Simulation summary

| crystal | symmetry | case | functional | ionization potential (IP) [eV] |
|---|---|---|---|---|
| BeZn4S5(100) | I-4m2, no. 119 | 3.7 Å film | HSE06 | 6.70 |
| Cs2Li3At5(010) | C2/m, no. 12 | 4.8 Å film | PBEsol | 5.88 |
| In3GaNAs3(010) | Cm, no. 8 | 8.1 Å film | HSE06 | 5.53 |
| HfO2(001) | Pbcn, no. 60 | 10.4 Å film | PBEsol | 6.64 |
| Ca4GeS5 | - | (100) thin film, about 9 Å thick (on the ordered crystal's own axes), with Zn for the outermost Ca | HSEsol | 5.84 |
| InGa3PAs3(010) | P1, no. 1 | 8.1 Å film | r2SCAN | 5.27 |
| BaAl2S4(100) | P4/nbm, no. 125 | 15.3 Å film | PBEsol | 6.26 |
| Ba2SrS3 | Immm | (010) surface, 9.3 Å film | PBEsol | 4.34 |
| Ba2MgAsSb(100) | Cmc21, no. 36 | 9.5 Å film | PBEsol | 3.54 |
| GaAl2PSb2 | Imm2 | (100) surface, 10.5 Å film | LDA | 5.22 |
| In2Al3Sb5 | Imm2 | (010) surface, 11.1 Å film | SCAN+rVV10 | 4.89 |
| PbMnBr4 | P2/m, no. 10 | free-standing 2D crystal, 3 layers | rVV10 | 6.29 |